Calculations on interstitial N near the interface of SiO2 on Si3N4 (1.2 Å into the amorphous SiO2 from interface 1, bonded to 1 N at charge +3, bonded to 3 Si at charge -3) with hybrid DFT (HSE06) (remark: one site in one model; a metastable level; includes a wider rearrangement of the stack; the defect moves or rebonds away from this site; not converged with the cell's size; this method missed its lab check; includes rebonding) yield a vertical level above valence band of amorphous Si3N4 (charge -2 to -3) of 3.27 eV, a relaxation energy after the vertical transition (charge -2 to -3) of 1.45 eV, a vertical level above valence band of amorphous Si3N4 (charge -3 to -2) of 0.58 eV, a relaxation energy after the vertical transition (charge -3 to -2) of 1.24 eV and a mass-weighted displacement ΔQ between the charge states (-2/-3) of 3.6 amu^½ Å.